Simulation summary

ZnFeO2 (space group P-4m2, #115)
functional: r²SCAN+U
calculated Eg: 0.25 eV